compound; space group; theory; remark; result
CH4Co2O7P2; C2/c; r²SCAN+rVV10; -; "elastic constant C44 49.7 GPa; elastic constant C55 27.0 GPa; elastic constant C66 26.0 GPa; elastic constant C15 -7.1 GPa; elastic constant C25 2.3 GPa; elastic constant C35 5.1 GPa"
C14H8S2; P21/c; r²SCAN+rVV10; -; elastic constant C46 0.8 GPa
orthorhombic In1 Mg2 Sr5; Pbam; r2SCAN meta-GGA; -; "elastic constant C44 13.7 GPa; elastic constant C55 11.8 GPa; elastic constant C66 6.8 GPa"
SrLa3Au4; P4/mmm; r2SCAN meta-GGA; -; "elastic constant C11 93.5 GPa; elastic constant C12 52.6 GPa; elastic constant C13 48.8 GPa; elastic constant C33 98.4 GPa; elastic constant C44 20.5 GPa; elastic constant C66 22.3 GPa"
monoclinic Ag1 B1 O2; C2/m; r2SCAN meta-GGA; elastically unstable; elastic constant C46 8.1 GPa
tetragonal Ag1 Au1; I4_1/amd; r2SCAN meta-GGA; -; "elastic constant C11 151 GPa; elastic constant C12 115 GPa; elastic constant C13 116 GPa; elastic constant C33 149 GPa; elastic constant C44 41.7 GPa; elastic constant C66 40.8 GPa"
rhombohedral Cs1 La1 Te2; R-3m; r²SCAN+rVV10; -; "elastic constant C11 48.8 GPa; elastic constant C12 14.8 GPa; elastic constant C13 19.5 GPa; elastic constant C33 47.0 GPa; elastic constant C44 18.9 GPa; elastic constant C14 8.6 GPa"
rhombohedral Ca2 Mn1 O6 W1; R3; r²SCAN+U; -; "elastic constant C11 245 GPa; elastic constant C12 120 GPa; elastic constant C13 75.7 GPa; elastic constant C33 144 GPa; elastic constant C44 52.3 GPa; elastic constant C14 9.3 GPa"
Ba4Au3Ge; Pmm2; r2SCAN meta-GGA; -; "elastic constant C44 14.9 GPa; elastic constant C55 12.8 GPa; elastic constant C66 16.1 GPa"
triclinic Al11 Fe4; P-1; r2SCAN meta-GGA; -; "elastic constant C24 -5.5 GPa; elastic constant C25 -7.6 GPa; elastic constant C26 -16.1 GPa; elastic constant C34 2.8 GPa; elastic constant C35 -12.0 GPa; elastic constant C36 9.7 GPa"
C4H14CaN2O7; P-1; r²SCAN+rVV10; -; "elastic constant C45 -0.8 GPa; elastic constant C46 -0.1 GPa; elastic constant C56 0.1 GPa"
orthorhombic Cu2 Ge1 S3; Fdd2; r2SCAN meta-GGA; -; "elastic constant C44 49.2 GPa; elastic constant C55 50.1 GPa; elastic constant C66 22.7 GPa"